Calculated properties

DFT (PBEsol) gives TaW2O8 (Amm2) a volume per atom of 12 A^3/atom.
DFT (PBE) gives ordered Cu2Sn0.5Si0.5O4 (P2/m) a first-shell ⟨d⟩ at the Cu site of 2.049 Å.